Calculated properties

Mo1 S6 Zr2 (C2/m) was studied in rVV10, where its formation energy from the elements equals -1.3 eV/atom.

Within PET-OMAD-S (machine-learned potential), MoRh (P-6m2) is found to have a bulk elastic modulus of 226 GPa.

Within HSE06 hybrid DFT, lithium gallium sulfide (I-42d) (remark: without LO-TO splitting) is found to have a highest optical phonon frequency at Γ of 375 cm^-1.

Within HSE06+BSE, PbHfO3 (P21/m) is found to have a lowest direct exciton binding energy of 0.467 eV, a first bright exciton energy E_X of 3.326 eV and a 589 nm refractive index with excitonic contributions included of 2.503.

Within r2SCAN meta-GGA, strontium aluminate (Ama2) is found to have a unit cell dimension a of 8.490 angstrom, a cell parameter along the b axis of 8.859 angstrom, a c-axis lattice parameter of 5.127 angstrom, a ρ_calc of 3.541 g/cm³ and an average distance from each atom to its closest neighbor of 1.861 angstrom.

Ba1 Ga1 Mg1 (P4/nmm) (on the lattice of BaMgSi) was studied in DFT (PBEsol), where its intrinsic resistivity at 300 K equals 64 micro-ohm cm.

Within DFT (PBEsol), Ga1 Ge1 In1 N4 Zn1 (Pm) is found to have a volume per atom of 12 A^3/atom.

Within MN12-SX, As1 B2 P1 (Pmc21) is found to have a calculated min. direct gap of 1.681 eV.

Mg1 N2 Zn2 (P-3m1) (+2% biaxial strain in the (0001) plane) was studied in DFT (PBEsol), where its volume per atom equals 11 A^3/atom.

Au1 F6 Fe1 (R-3) (+1.6% biaxial strain in the (10-10) plane, other dimensions held) was studied in r2SCAN meta-GGA, where its magnetic moment equals 0.4 Bohr magnetons per atom.

TiN (R3m) was studied in HSE06 hybrid DFT, where its near-Fermi-level density of states (DOS, window half-width ≈ 0.2 eV) equals 0.105 states/eV per atom.

Cd1 Mg1 S1 Se2 Zn1 (Cc) was studied in r2SCAN-L, where its calculated band gap equals 1.9 eV.

Within r2SCAN meta-GGA, Ni2 Sc2 Si1 (Immm) (-2.25% biaxial strain in the (001) plane, other dimensions held) is found to have a near-Fermi-level density of states (DOS, window half-width ≈ 0.2 eV) of 0.738 states/eV per atom, an E_strain of 17.69 meV per atom and an average in-plane stress (tensile positive) of -8.673 GPa.

Within HISS, Mg2ZnCdSe4 (Cm) is found to have an aggregate compressional wave velocity V_P of 4.343 km/s, a shear sound speed (polycrystalline) of 2.157 km/s and a θ_D from the mean sound velocity of 243.9 K.

Within HSE06 hybrid DFT, Gd1 Rb1 S2 (R-3m) is found to have a frequency of the highest optical mode at Γ in the computed cell of 265.0 cm^-1 and a largest local spin magnetic moment μ_spin of 7.019 μB.

CsRb3H4Se4 (P1) was studied in r2SCAN meta-GGA, where its aggregate compressional wave velocity V_P equals 2.343 km/s, its shear sound speed (polycrystalline) equals 1.202 km/s and its θ_D from the mean sound velocity equals 128.0 K.

Hf1 Mg1 N2 (R-3m) (-1.5% uniaxial strain along [0001]) was studied in OFR2, where its E_strain equals 2.915 meV per atom and its uniaxial tensile stress (negative in compression) equals -5.482 GPa.

Ag1 Pd2 W1 (P4/mmm) was studied in DFT (PBEsol), where its frequency of the lowest Γ-point optical mode (negative values denote imaginary frequencies) equals 93.86 cm^-1.

Ag2 Al2 S3 Te1 (C2) was studied in MACE-MPA-0 (machine-learned potential), where its frequency of the lowest Γ-point optical mode (negative values denote imaginary frequencies) equals 31.40 cm^-1.

Al2 Ga1 P3 (P3m1) (at 2 GPa) was studied in GFN1-xTB (tight binding), where its volume per atom equals 21 A^3/atom.

monoclinic gallium(III) oxide (at 15 GPa) was studied in r2SCAN meta-GGA, where its longest Ga–neighbour distance in the first coordination sphere equals 2.017 angstrom and its ΔV/V equals -7.211 %.

Ag4 Pd1 Sr1 (P-6m2) (-1% biaxial strain in the (10-10) plane) was studied in r2SCAN meta-GGA, where its near-Fermi-level density of states (DOS, window half-width ≈ 0.2 eV) equals 0.284 states/eV per atom, its E_strain equals 1.934 meV per atom and its average in-plane stress (tensile positive) equals -1.470 GPa.

Ba2Mg3CdSb4 (C222) was studied in MACE-MPA-0 (machine-learned potential), where its formation energy from the elements equals -0.7 eV/atom.

As4 Ga1 In3 (P-4m2) (+1.5% biaxial strain in the (110) plane, other dimensions held) was studied in PET-OMAD-S (machine-learned potential), where its frequency of the lowest Γ-point optical mode (negative values denote imaginary frequencies) equals 47.03 cm^-1.

Within HSE06 hybrid DFT, rhombohedral perovskite potassium niobium oxide is found to have a calculated min. direct gap of 4.627 eV.

Ga1 La2 Zn1 (Pmm2) was studied in SOGGA, where its near-Fermi-level density of states (DOS, window half-width ≈ 0.2 eV) equals 0.787 states/eV per atom and its ⟨v_F⟩ equals 2.859 10⁵ m/s.

Ga2 K1 Li1 S4 (I-4) was studied in r2SCAN+D3(BJ), where its electron effective mass equals 0.37 m0.

Within HSE06 hybrid DFT, Mg1 S3 Te1 Zn3 (Pmn21) is found to have a calculated min. direct gap of 3.157 eV.

Cu3 Mg2 Nb1 (P4/mmm) was studied in HSE06 hybrid DFT, where its bulk elastic modulus equals 90 GPa.

Within DFT (PBEsol), Mg4SiGeO8 (F-43m) is found to have a volume per atom of 10 A^3/atom.

YPdP (P63/mmc) (+1% biaxial strain in the (0001) plane) was studied in DFT (PBEsol), where its near-Fermi-level density of states (DOS, window half-width ≈ 0.2 eV) equals 0.360 states/eV per atom, its E_strain equals 3.262 meV per atom and its average in-plane stress (tensile positive) equals 2.668 GPa.

MgIn2Se4 (I-42m) (+0.8% biaxial strain in the (110) plane) was studied in HSE06 hybrid DFT, where its ε_⊥ (normal to the (110) plane) equals -0.306 %.